## ordered Sc2S0.5Se2.5 in No. 12, uniaxial strain ∥ [100]: +1.6%
PET-OMAD-S (machine-learned potential) results
V/N: 23 Å³ per atom

## Ti2Cu3 in No. 139, (001) in-plane biaxial strain of -0.5%
GGA-PBEsol results
DOS within ~0.2 eV of EF: 0.918 states/eV per atom
degree of spin polarisation around EF: -2.48 %
largest local magnetic moment (spin contribution): 0.261 μB
strain energy per atom: 0.200 meV per atom
mean in-plane stress σ∥ (positive = tensile): -0.664 GPa

## BiOF in R-3m, at 3 GPa
HSE results
unit-cell parameter a: 3.950 Å
cell length c: 20.01 Å
density: 8.991 g/cm3
⟨dNN⟩: 2.305 Å
shortest O–neighbor distance in the first coordination shell: 2.216 Å
longest center-to-vertex distance in the O coordination polyhedron: 2.380 Å
observed: BiOF (E0_1 type, P4/nmm) at ambient pressure: density = 9.1 g/cm³

## CrWPt6 in No. 187
r2SCAN-L results
net magnetic moment μ: 0.4 μ_B/atom

## NaAlGeSe4 in No. 82
mBEEF results
remark: doubtful: it relaxed to a cell whose proportions differ from the given one's by over 8%
conduction-band effective mass: 0.86 m0

## TiTa2Si2 in No. 127
MACE-MPA-0 (machine-learned potential) results
lowest optical phonon frequency at Γ (imaginary shown as negative): 90.08 1/cm

## Ti2RuC in P63/mmc
OFR2 results
V/N: 12 Å³ per atom

## ordered AgZnAl0.5Ga0.5Se3 in No. 1
optB88-vdW results
remark: doubtful: it includes the strain energy of another functional's geometry
formation energy: -0.6 eV/atom

## HfPd2In in No. 123, uniaxial strain ∥ [100]: -0.75%
r²SCAN results
lowest optical phonon frequency at Γ (imaginary shown as negative): 84.02 1/cm

## CoCu in No. 51, under an applied pressure of 20 GPa
r2SCAN-L results
net magnetic moment μ: 0.8 μ_B/atom

## ZrOTe in No. 186
DFT-LDA results
V/N: 19 Å³ per atom

## BeSnPSb in No. 9, at the lattice parameters of BeSnPAs
r²SCAN results
⟨dNN⟩: 2.252 Å
⟨d⟩ from the Sb site to its 2 NNs: 2.362 Å

## YbFe2Ge2 in I4/mmm, spins alternating (001) planes
PBEsol+SOC results
remark: doubtful: it includes the strain energy of another functional's geometry
energy difference E − E(FM start): -25.49 meV per Fe atom

## C7H7ClO4 in No. 2, (010) in-plane biaxial strain of +4.5%
HSE06+D3 results
longest center-to-vertex distance in the Cl coordination polyhedron: 1.723 Å

## Ta3Ru in No. 223
HSE results
V/N: 17 Å³ per atom

## Cs2RhBr5 in No. 123
SCAN+rVV10 results
remark: doubtful
DOS within ~0.2 eV of EF: 0.808 states/eV per atom